r2SCAN+rVV10 gives AsH3 adsorbed on the clean Pt(111) surface (coverage 0.94 per nm², intact) (remark: at best metastable, as a reacted form is lower in r2SCAN+rVV10) a sum of the net atomic Bader charges over the adsorbate of 0.47 e and a work function change upon adsorption of -1.01 eV.

rev-vdW-DF2 gives CH2CCCHCHCHC on Rh(211) a Bader net charge Q_ads of -0.75 e, a Δφ on adsorption at 1.07 nm² per adsorbate of -0.65 eV and a highest unscaled harmonic adsorbate frequency ω_max of 3072 cm⁻¹.

r2SCAN+rVV10 gives BCl3 adsorbate on hydroxylated hexagonal wurtzite ZnO(10-10) with surface densities of 3.0 nm⁻² terminal OH, 3.0 nm⁻² bridging OH and 3.0 nm⁻² H2O (coverage 0.75 per nm², intact) (remark: at best metastable, as a reacted form is lower in r2SCAN+rVV10; a bond of the surface opens) a sum of the net atomic Bader charges over the adsorbate of -0.01 e and a vacuum level shift upon adsorption of 1.10 eV.

rev-vdW-DF2 predicts that Al(CH3)Cl on Mo(110) (remark: a pose with a barely broken bond is lower; some starts fell apart, so it may be short-lived) has a Bader net charge Q_ads of 0.10 e, a Δφ on adsorption at 1.12 nm² per adsorbate of 0.26 eV and a highest unscaled harmonic adsorbate frequency ω_max of 3012 cm⁻¹.

r2SCAN+rVV10 predicts that SiH(NMe2)3 adsorbed on fluorinated monoclinic ZrO2(-111), with 18.0 F per nm² (coverage 0.75 per nm², intact) (remark: the surface is metastable, as it has a lower form) has a sum of the net atomic Bader charges over the adsorbate of 0.17 e and a vacuum level shift upon adsorption of -0.83 eV.

r2SCAN+rVV10 gives adsorption system of MoOCl4 on hydroxylated HfO2(-111) (monoclinic phase), 2.3 terminal and 2.3 bridging OH nm^-2 (coverage 0.76 per nm², intact) (remark: partly dissociated, with a bond stretched by over 18%; a bond of the surface opens) a sum of the net atomic Bader charges over the adsorbate of -0.44 e and a vacuum level shift upon adsorption of 0.59 eV.

r2SCAN+rVV10 predicts that TaF5 adsorbed on the clean Co(0001) surface (coverage 1.19 per nm², intact) has a sum of the net atomic Bader charges over the adsorbate of -0.48 e, a work function change upon adsorption of 0.76 eV and an absolute net spin population of the adsorbate from Hirshfeld analysis of 0.22 Bohr magnetons.

r2SCAN+rVV10 predicts that atomic H adsorbed on bare TiN(111), ending in Ti (coverage 1.08 per nm²) (remark: the slab's magnetism is unchecked; the slab's magnetism is probably much exaggerated) has a sum of the net atomic Bader charges over the adsorbate of -0.73 e, a work function change upon adsorption of -0.02 eV and an absolute net spin population of the adsorbate from Hirshfeld analysis of 0.02 Bohr magnetons.

rev-vdW-DF2 predicts that Co(PF3)2 adsorbed on the (111) facet of CoSi2 with Si as the terminating layer has a Bader net charge Q_ads of -0.17 e, a Δφ on adsorption at 1.12 nm² per adsorbate of 0.13 eV and a highest unscaled harmonic adsorbate frequency ω_max of 846 cm⁻¹.

rev-vdW-DF2 gives cyclo[C(CHC)CCHCHCCH(O)](ads) on Ru(10-15) a Bader net charge Q_ads of -1.77 e, a Δφ on adsorption at 1.35 nm² per adsorbate of -0.22 eV and a highest unscaled harmonic adsorbate frequency ω_max of 3034 cm⁻¹.

r2SCAN+rVV10 gives (benzene)(1,3-cyclohexadiene)ruthenium adsorbed on Si(100)-(2×1), with one H on each dimer atom (coverage 0.85 per nm², intact) a sum of the net atomic Bader charges over the adsorbate of 0.00 e and a vacuum level shift upon adsorption of -0.21 eV.

rev-vdW-DF2 gives the amidinate species AlH(Me-amd) adsorbed on a (111)-oriented iridium surface (Me-amd: N,N'-dimethylacetamidinate) (remark: a bond is so stretched that an adsorbate may be little more than its pieces) a Bader net charge Q_ads of 1.24 e, a Δφ on adsorption at 1.03 nm² per adsorbate of -1.78 eV and a highest unscaled harmonic adsorbate frequency ω_max of 3052 cm⁻¹.

rev-vdW-DF2 gives CHCCHCHC on W(110) a Bader net charge Q_ads of -2.13 e, a Δφ on adsorption at 1.14 nm² per adsorbate of -0.54 eV and a highest unscaled harmonic adsorbate frequency ω_max of 3048 cm⁻¹.

rev-vdW-DF2 gives SiH2 on Ni(111) a Bader net charge Q_ads of 0.40 e, a Δφ on adsorption at 0.85 nm² per adsorbate of -0.32 eV and a highest unscaled harmonic adsorbate frequency ω_max of 2127 cm⁻¹.

r2SCAN+rVV10 gives RuO4 on β-Si3N4(0001) with surface coverages of 6.0 NH2/nm² and 6.0 NH/nm² (coverage 0.67 per nm², intact) (remark: the gap nearly closes, so it's sensitive to the cell and method) a sum of the net atomic Bader charges over the adsorbate of -0.31 e and a vacuum level shift upon adsorption of 0.79 eV.

r2SCAN+rVV10 gives SiMe4 adsorbed on α-cristobalite SiO2(101) with 4.9 single silanols per nm² (coverage 0.61 per nm², intact) a sum of the net atomic Bader charges over the adsorbate of 0.02 e and a vacuum level shift upon adsorption of -0.12 eV.

r2SCAN+rVV10 gives Ta(OEt)5 adsorbed on bare Cu(111) (coverage 0.67 per nm², intact) a sum of the net atomic Bader charges over the adsorbate of -0.17 e and a work function change upon adsorption of -1.33 eV.

rev-vdW-DF2 predicts that SiCl4* on Ni/Si-terminated NiSi(111) with Si* preadsorbed at 2.6 nm⁻² (1.16 nm² cell) has a Bader net charge Q_ads of -0.04 e, an adsorption-induced work function change of -0.12 eV and a highest unscaled harmonic adsorbate frequency ω_max of 593 cm⁻¹.

r2SCAN+rVV10 gives Ga(iPr)3 adsorbed on hydroxylated α-Al2O3(0001), with 15.3 bridging OH per nm² (coverage 0.73 per nm², intact) a sum of the net atomic Bader charges over the adsorbate of -0.04 e and a vacuum level shift upon adsorption of 0.56 eV.

rev-vdW-DF2 predicts that Ru/Si-terminated CsCl-structured RuSi(110) with adsorbed cyclo[C(CH2CH3)(Si)CHCHCHCH] has a Bader net charge Q_ads of 0.03 e, a Δφ on adsorption at 0.97 nm² per adsorbate of -1.09 eV and a highest unscaled harmonic adsorbate frequency ω_max of 3095 cm⁻¹.

r2SCAN+rVV10 predicts that GaMe3 adsorbed on bare C54-TiSi2(001) (coverage 0.64 per nm², intact) (remark: the thin slab distorts; the surface is metastable, as it has a lower form; at best metastable, as a reacted form is lower in r2SCAN+rVV10) has a sum of the net atomic Bader charges over the adsorbate of -0.40 e and a work function change upon adsorption of -0.04 eV.

r2SCAN+rVV10 gives dicobalt hexacarbonyl tert-butylacetylene adsorbed on 4H-SiC(0001), with one OH on each top Si atom (coverage 0.56 per nm², intact) (remark: an idealized termination) a sum of the net atomic Bader charges over the adsorbate of -0.01 e and a vacuum level shift upon adsorption of 0.18 eV.

rev-vdW-DF2 predicts that CH2OH(ads) on Si-terminated MoSi2(112), tetragonal phase has a Bader net charge Q_ads of -0.61 e, a Δφ on adsorption at 1.24 nm² per adsorbate of 0.17 eV and a highest unscaled harmonic adsorbate frequency ω_max of 3519 cm⁻¹.

r2SCAN+rVV10 predicts that atomic H adsorbed on fluorinated β-Ga2O3(010), with 2.9 terminal F and 8.7 bridging F per nm² (coverage 0.73 per nm²) (remark: a self-trapped state could be lower; the gap nearly closes, so it's sensitive to the cell and method; the surface is metastable, as it has a lower form) has a sum of the net atomic Bader charges over the adsorbate of 0.62 e, a vacuum level shift upon adsorption of -0.39 eV and an absolute net spin population of the adsorbate from Hirshfeld analysis of 0.00 Bohr magnetons.

rev-vdW-DF2 gives cyclo[C(CH2CH3)(SiH)CHCHCHCH] adsorbed on Ni-terminated δ-Ni2Si(100) (axes b < a < c) a Bader net charge Q_ads of 0.00 e, a Δφ on adsorption at 1.05 nm² per adsorbate of -0.85 eV and a highest unscaled harmonic adsorbate frequency ω_max of 3094 cm⁻¹.